First-principles data

aqueous conversion of [Zr(C3H2O4)(OH)2(H2O)3] (distorted pentagonal bipyramidal, singlet, ligand bound by 2 carboxyl O) to [Zr(C3H2O4)(OH)2(H2O)2] (octahedral, singlet, ligand bound by 2 carboxyl O), balanced by liquid water; ligand, in any protonation state: malonate / r2SCAN-D4/SMD//B3LYP-D4 with no outer waters (remark: not checked against measurements) / standard-state Gibbs free energy change (25 °C): -7.3 kJ mol⁻¹
TiRu in Pm-3m, molybdenum diffusion by exchange with a vacancy, replacing ruthenium, with a ruthenium-site vacancy as its partner / DFT (r2SCAN) / net Bader charge of the Mo atom in the transition state: -0.92 e / magnetic moment of Mo at the transition state: 0.0 μB / V_rel (saddle point): 3.9 Å³ / minimum Mo-Ti distance at the transition state: 2.65 angstrom / minimum Mo-Ru distance at the transition state: 3.04 angstrom
gas-phase DI channel e⁻ + SnF3Cl → 2e⁻ + SnF3⁺ + Cl / r2SCAN-D4//ωB97X-D3(BJ) (remark: not checked against measurements) / thermodynamic energy threshold E_thr at 0 K: 13.69 eV
reaction CH* → C* + H* on Mo/N-terminated β-Mo2N(001) / harmonic transition-state theory on rev-vdW-DF2 (remark: this method missed its lab check on barriers) / log10(k_f/s⁻¹) at 200 °C: 8.4 / log10(k_f/s⁻¹) at 300 °C: 9.2 / log10(k_f/s⁻¹) at 400 °C: 9.8 / log10 of the reverse rate constant in s⁻¹ at 300 °C, per site at unit coverages: 6.0
L12 LuAl3 in Pm-3m, geometry optimized at the r²SCAN level / LAK / ρ₀λ product (constant mean free path approximation): 13.3 ×10⁻¹⁶ Ω m²
CN adlayer on the Ni/Si-terminated NiSi(010) surface (b < a < c), lateral cell area: 1.16 nm² / optB88-vdW//rev-vdW-DF2 (remark: not checked against measurements; the surface itself rearranges; may be far too high, as forms that rebuild the surface were set aside) / mean formation energy per adsorbate at 13.9 per nm², referenced to CH4(g), NH3(g) and H2(g): 2.80 eV
GaN (P63mc) with O on 1.39% of the N sites (6.1×10²⁰ cm⁻³), periodic array of neutral dopants, at the undoped r2SCAN lattice, no spin-orbit coupling / TASK on r2SCAN geometries (remark: the same calculation in HSE06 missed its lab check) / c-axis optical effective mass of the undoped host at the same electron density in the rigid-band approximation: 0.333 m0 / optical effective mass normal to c of the undoped host at the same electron density in the rigid-band approximation: 0.379 m0
underdense amorphous InGaZnO4 of density 5.24 g/cm³, O atom (neighbours Ga at 1.77 Å (which has 4 O), Zn at 1.96 Å (4 O), Zn at 1.97 Å (4 O); 2.96 Å from the defect) at an O vacancy holding one H (charge +1; as H on metal; the missing O was bonded to 2 Ga and 1 Zn; nearest metals Ga at 1.8 Å, Zn at 2.0 Å, Ga at 2.7 Å, Zn at 3.1 Å and Zn at 3.6 Å) / HSE06 ΔSCF on r2SCAN geometries (remark: not checked against measurements; a learned potential made the glass; without the cell's charged background, about 0.2 eV higher per unit of positive charge) / O 1s binding energy relative to the average for oxygen in the defect-free film: 0.29 eV
amorphous Si3N4 surface with 4.3 NH2 nm⁻² and 4.3 NH nm⁻², reaction N-H* + SiH2I2 → N-SiH2I* + HI, slab cell with a surface area of 1.16 nm² / ωB97M-V//r2SCAN+rVV10 with a CCSD(T) cluster correction (remark: not checked against measurements; its edge-sharing tetrahedra may be unusually reactive; one patch of a glass that a learned potential made; the adsorbed by-product has given its proton to another atom; the slab has a lower form) / reaction energy before product desorption, relative to the separated reactants: -1.42 eV / byproduct desorption energy, E_des: 1.04 eV
gas-phase reaction Nb(NEt2)5 → NbH(NEt2)4 + EtN=CHMe / r2SCAN-D4//PBE0-D3(BJ) (remark: not checked against measurements) / ΔrH(298 K): 114.2 kJ mol⁻¹
α-cristobalite SiO2(101) surface with 4.9 single silanol groups per nm², band of the Si-O stretch of OH bonded to Ru and Si (mixed with the motion of the slab's own bonds; bend of CH bonded to two C and Ru; one mode per cell) at the reacting site after the step O-H* + Ru(EtCp)(dmpd) → O-Ru(EtCp)* + Hdmpd (dmpd = 2,4-dimethylpentadienyl), A_cell = 1.6 nm² / DFT (PBEsol) (remark: not checked against measurements; the product may have lower forms) / per-cell infrared absorption intensity for light polarized normal to the surface: 23 km/mol
diamond cubic Si, indium-zinc pair (In(Si)–Zn(Si)), charge 0, spin 1/2, about Cs symmetry, nucleus: Si with 1 Zn at 2.32 Å and 3 Si at 2.33 to 2.36 Å, 4.07 Å from the atom with the most spin / r2SCAN on HSE06 geometries (remark: the cell is far too small for this state) / spin-up minus spin-down electron count in the atom's Voronoi cell: 0.002 electrons